DFT results

SevenNet-l3i5 (machine-learned potential) gives monoclinic Ba$_{2}$ZrBiO$_{6}$ [#14] (remark: doubtful) a G$_{Hill}$ of 56.19 GPa, an E$_{VRH}$ of 147.2 GPa, a VRH Poisson's ratio of 0.310, a v$_{L}$ (polycrystal) of 5.456 km/s, a polycrystalline transverse sound velocity of 2.865 km/s and a Debye characteristic temperature from elastic data of 376.4 K. PBEsol+SOC predicts that UCo5Si3 [P4/mmm] has a density of states within about 0.2 eV of the Fermi energy of 1.848 states/eV per atom, a largest on-site spin moment of 0.647 μB and a maximum absolute site-resolved orbital moment m$_{orb}$ of 0.093 μB. WC gives C54 TiGe2 [Fddd] (+1% biaxial strain in the (010) plane) a density of states within about 0.2 eV of the Fermi energy of 0.380 states/eV per atom. r²SCAN+SOC predicts that Sc4InSnC2 [P-6m2] (on the lattice of Ti4InSnC2) has a density of states within about 0.2 eV of the Fermi energy of 0.271 states/eV per atom. HSE06 predicts that orthorhombic Li$_{2}$Si$_{3}$O$_{7}$ [#57] (uniaxial strain ε = -1.6% along [100]) has a calculated energy band gap of 7.2 eV. r2SCAN gives orthorhombic LaPtAl$_{2}$ [#63] (remark: doubtful: it includes the strain energy of another functional's geometry) a formation enthalpy of -1.0 eV/atom. r2SCAN predicts that TaMoIrRh [Pmmm] (on the lattice of WMoIrRh) has a mean nearest-neighbour (NN) spacing of 2.746 Å and an average Ta-site bond length (12 nearest neighbors) of 2.749 Å. MACE-MPA-0+D3(BJ) (machine-learned potential) gives orthorhombic LuAlTa$_{2}$N$_{4}$O$_{2}$ [#42] a lowest zone-center optical phonon frequency (negative if imaginary) of -291.9 cm^-1. HISS gives monoclinic Sr$_{2}$YScPd$_{4}$Zn$_{4}$ [#12] a volume of 22 Å³ per atom. PBEsol gives cubic ZrAgF$_{6}$ [#225] a volume of 18 Å³ per atom. r²SCAN+rVV10 predicts that rhombohedral ZnMn$_{2}$SnO$_{6}$ [#146] (antiferromagnetic order between adjacent (0001) planes) has a largest on-site spin moment of 4.183 μB. PBEsol gives cubic Zr$_{7}$AlN$_{2}$ [#225] a lowest zone-center optical phonon frequency (negative if imaginary) of 53.56 cm^-1.